Compound; Symmetry; System; Functional; Remark; Result
Cu(111) surface carrying 6.1 adsorbed sulfur atoms per nm², with no termination before adsorption; -; 0.66 nm² supercell; rev-vdW-DF2//r2SCAN+rVV10; r2SCAN+rVV10 missed its lab check on level shifts; "work function Φ 5.97 eV; Δφ vs. the unmodified surface 0.91 eV"
CoSi2; Fm-3m; free-standing 0.85 nm diameter [100] nanowire, 24 atoms per repeat, as Co8Si16; DFT (r2SCAN); "this method missed its lab check on elements' work functions; magnetic here, unlike the bulk, perhaps spuriously"; work function 4.61 eV
Mo (molybdenum); Im-3m; free-standing (111) slab, 3 nm thick,, number of atomic layers N = 33; RPBE on rescaled r2SCAN geometries; this method missed its lab check on elements' work functions; work function 3.85 eV
initially bare Al(100), after adsorbing 25.1 H per nm²; -; 1.27 nm² cell; r2SCAN+rVV10; "a rebuilt layer, which a real surface needn't reach; this method missed its lab check on level shifts"; "work function Φ 4.37 eV; Δφ vs. the unmodified surface -0.05 eV"
NH2-covered Al/Ni-terminated NiAl(110); -; supercell area of 0.94 nm²; rev-vdW-DF2; the surface itself rearranges; "work function at an adsorbate density of 10.7 nm⁻² 2.60 eV; mean Bader partial charge summed over each adsorbate, at 10.7 adsorbates per square nanometer -0.72 e; work function at an adsorbate density of 12.8 nm⁻² 3.11 eV; mean Bader partial charge summed over each adsorbate, at 12.8 adsorbates per square nanometer -0.74 e"
an adlayer of atomic O on Al-terminated Al3Ta(110); -; 1.4 nm² cell; rev-vdW-DF2; -; "work function at an adsorbate density of 0.7 nm⁻² 4.03 eV; mean Bader partial charge summed over each adsorbate, at 0.7 adsorbates per square nanometer -1.63 e"
Ru(0001) surface carrying 15.9 adsorbed hydrogen atoms per nm², with no termination before adsorption; -; 0.76 nm² supercell; rev-vdW-DF2//r2SCAN+rVV10; r2SCAN+rVV10 missed its lab check on level shifts; "work function Φ 5.19 eV; Δφ vs. the unmodified surface -0.04 eV"
an adlayer of NH3 on Si/Ti-terminated C54-TiSi2(131) (axes a < b < c); -; 1.11 nm² cell; rev-vdW-DF2; -; "work function at an adsorbate density of 6.3 nm⁻² 2.19 eV; mean Bader partial charge summed over each adsorbate, at 6.3 adsorbates per square nanometer -0.08 e"
initially bare W(110), after adsorbing 7.1 H per nm²; -; 0.85 nm² cell; RPBE//r2SCAN+rVV10; r2SCAN+rVV10 missed its lab check on level shifts; "work function Φ 4.48 eV; Δφ vs. the unmodified surface -0.16 eV"
Al3Sc (scandium trialuminide); Pm-3m; free-standing (110) slab, 0.72 nm thick,, 5 atomic layers thick, Al-terminated top and bottom, top side covered with 4.2 ordered O adatoms per nm²; DFT (r2SCAN); this method missed its lab check on elements' work functions; electron work function W, mean of the top and bottom sides 4.04 eV
Ir (iridium); Fm-3m; free-standing (110) slab, 0.95 nm thick,, number of atomic layers N = 7; DFT (r2SCAN); this method missed its lab check on elements' work functions; work function 5.05 eV
pseudomorphic Ni on monolayer h-BN; -; 3 ML; r2SCAN+rVV10; -; "work function Φ 4.86 eV; minimum interatomic distance between the first monolayer and substrate N 2.14 Å; Bader atomic charge averaged over the first layer 0.03 e; absolute Hirshfeld spin moment per atom of the top layer 0.83 μB; surface-layer d-band centre with respect to the Fermi level -1.82 eV"